DFT results

When a two-dimensional crystal of Bi₂TeSSe is calculated with PBEsol+D3(BJ) (remark: doubtful: the cell and its end members may not have kept one structure), the energy of mixing from Bi2Te2Se and Bi2S2Se as such sheets is 36.05 meV/atom.